{"formula": "α-quartz silica", "case": "interstitial iridium atom (Ir_i), net spin moment: 1 μB for charge +2, 2 μB for charge +1, metastable defect configuration for charge +1", "xc": "HISS", "remark": "a lower electronic state was found; such values missed their lab check", "Franck–Condon energy EFC in final charge state +2, from the ground-state geometry of initial charge state +1 [eV]": 1.62, "Huang-Rhys parameter for charge state +2, from the relaxed geometry of charge state +1": 56, "energy of the effective phonon mode at charge +2, 1D configuration coordinate for the +2/+1 transition [meV]": 24, "Franck–Condon energy EFC in final charge state +1, from the ground-state geometry of initial charge state +2 [eV]": 2.07, "Huang-Rhys parameter for charge state +1, from the relaxed geometry of charge state +2": 100, "energy of the effective phonon mode at charge +1, 1D configuration coordinate for the +2/+1 transition [meV]": 17}
{"formula": "β-silicon nitride", "case": "nitrogen interstitial (N_i), overall spin moment 1 μB when the defect charge is +2, 0 μB when it is +1", "xc": "HSE", "remark": "from an extrapolated curve; such values missed their lab check", "Franck–Condon energy EFC in final charge state +2, from the ground-state geometry of initial charge state +1 [eV]": 1.33, "Huang-Rhys parameter for charge state +2, from the relaxed geometry of charge state +1": 31}
{"formula": "wurtzite gallium nitride", "case": "ruthenium replacing gallium (Ru_Ga), net spin moment: 1 μB for charge 0, 2 μB for charge -1, metastable defect configuration for charge -1", "xc": "HSE", "remark": "such values missed their lab check", "Franck–Condon energy EFC in final charge state 0, from the ground-state geometry of initial charge state -1 [eV]": 0.64, "Huang-Rhys parameter for charge state 0, from the relaxed geometry of charge state -1": 12, "energy of the effective phonon mode at charge 0, 1D configuration coordinate for the 0/-1 transition [meV]": 47, "Franck–Condon energy EFC in final charge state -1, from the ground-state geometry of initial charge state 0 [eV]": 0.62, "Huang-Rhys parameter for charge state -1, from the relaxed geometry of charge state 0": 12, "energy of the effective phonon mode at charge -1, 1D configuration coordinate for the 0/-1 transition [meV]": 44}
{"formula": "monoclinic hafnium oxide", "case": "interstitial silver atom (Ag_i), overall spin moment 0 μB when the defect charge is +1, 1 μB when it is 0", "xc": "DD-r²SCAN", "remark": "one charge is never the lowest (negative U); such values missed their lab check", "Franck–Condon energy EFC in final charge state +1, from the ground-state geometry of initial charge state 0 [eV]": 1.13, "Huang-Rhys parameter for charge state +1, from the relaxed geometry of charge state 0": 31, "energy of the effective phonon mode at charge +1, 1D configuration coordinate for the +1/0 transition [meV]": 31, "energy of the effective phonon mode at charge 0, 1D configuration coordinate for the +1/0 transition [meV]": 30}
{"formula": "c-silicon", "case": "vacancy–aluminum complex (V_Si–Al_Si), overall spin moment 1 μB when the defect charge is 0, 2 μB when it is -1", "xc": "DD-r²SCAN", "remark": "the spin is unsure; such values missed their lab check", "Franck–Condon energy EFC in final charge state 0, from the ground-state geometry of initial charge state -1 [eV]": 0.03, "Huang-Rhys parameter for charge state 0, from the relaxed geometry of charge state -1": 2.2, "energy of the effective phonon mode at charge 0, 1D configuration coordinate for the 0/-1 transition [meV]": 14, "Franck–Condon energy EFC in final charge state -1, from the ground-state geometry of initial charge state 0 [eV]": 0.05, "Huang-Rhys parameter for charge state -1, from the relaxed geometry of charge state 0": 2.8, "energy of the effective phonon mode at charge -1, 1D configuration coordinate for the 0/-1 transition [meV]": 17}
{"formula": "IGZO (InGaZnO4)", "sg": "P2/m, no. 10", "case": "manganese replacing gallium (Mn_Ga), ordered cations, spin moment of 3 μB in the +1 charge state and 4 μB in the 0 charge state", "xc": "HISS", "remark": "such values missed their lab check", "Franck–Condon energy EFC in final charge state +1, from the ground-state geometry of initial charge state 0 [eV]": 1.24, "Huang-Rhys parameter for charge state +1, from the relaxed geometry of charge state 0": 33, "energy of the effective phonon mode at charge +1, 1D configuration coordinate for the +1/0 transition [meV]": 33, "Franck–Condon energy EFC in final charge state 0, from the ground-state geometry of initial charge state +1 [eV]": 1.51, "Huang-Rhys parameter for charge state 0, from the relaxed geometry of charge state +1": 42, "energy of the effective phonon mode at charge 0, 1D configuration coordinate for the +1/0 transition [meV]": 33}
{"formula": "α-Al2O3", "sg": "R-3c", "case": "Rh on Al's site, net spin 0 μB at charge 0 and 1 μB at charge -1", "xc": "HSE", "remark": "such values missed their lab check", "Franck–Condon energy EFC in final charge state 0, from the ground-state geometry of initial charge state -1 [eV]": 1.55, "Huang-Rhys parameter for charge state 0, from the relaxed geometry of charge state -1": 21, "energy of the effective phonon mode at charge 0, 1D configuration coordinate for the 0/-1 transition [meV]": 68, "Franck–Condon energy EFC in final charge state -1, from the ground-state geometry of initial charge state 0 [eV]": 1.61, "Huang-Rhys parameter for charge state -1, from the relaxed geometry of charge state 0": 23, "energy of the effective phonon mode at charge -1, 1D configuration coordinate for the 0/-1 transition [meV]": 63}
{"formula": "beta-Ga2O3", "sg": "C2/m", "case": "C on O's site, on the O site with 3 Ga neighbours at a mean 1.91 Å, net spin 1 μB at charge +3 and 0 μB at charge +2, in a metastable form at charge +3", "xc": "DD-r²SCAN", "remark": "it has rearranged away from the named sites; one charge is never the lowest (negative U); such values missed their lab check", "Franck–Condon energy EFC in final charge state +3, from the ground-state geometry of initial charge state +2 [eV]": 1.42, "Huang-Rhys parameter for charge state +3, from the relaxed geometry of charge state +2": 39, "energy of the effective phonon mode at charge +3, 1D configuration coordinate for the +3/+2 transition [meV]": 32, "Franck–Condon energy EFC in final charge state +2, from the ground-state geometry of initial charge state +3 [eV]": 1.59, "Huang-Rhys parameter for charge state +2, from the relaxed geometry of charge state +3": 37, "energy of the effective phonon mode at charge +2, 1D configuration coordinate for the +3/+2 transition [meV]": 39}